compound & symmetry & case & method & remark & result \\
\hline
underdense amorphous InGaZnO$_{4}$ of density 5.24 g/cm³ & - & O atom (bonded to 1 In and 2 Ga at 1.86 to 2.24 Å), defect-free, melt-quenched sample 2 & r2SCAN with semicore states & such values missed their lab check; a learned potential made the glass & quadrupole coupling C_Q of ¹⁷O 4.04 MHz \\
alpha-quartz silica & P3$_{2}$21, No. 154 & silicon vacancy (VSi), net magnetization 0 μB (q = -2), 1 μB (q = -3) & HISS & a lower electronic state was found; an unsure charge correction; one vibration describes it poorly; from an extrapolated curve; such barriers missed their lab check, and real ones can be far lower & Marcus capture barrier (electron capture at charge -2) 0.16 eV \\